Simulation summary

When ordered HgSe₀.₅S₀.₅ [P-4m2, no. 115] is calculated with B3LYP, the calculated energy band gap is 0.00 eV.

When Ta2NbN3 [P-62m] is calculated with RPBE (remark: doubtful: it includes the strain energy of another functional's geometry), the formation enthalpy is -0.99 eV/atom.

We ran PBEsol on CNb₂Te [Imm2, no. 44] and found that its V/N is 16.1 Å^3/atom.

When AsSc [Fm-3m, no. 225] (at the lattice parameters of ScSb) is calculated with PBE, the bulk modulus B_0 is 32 GPa.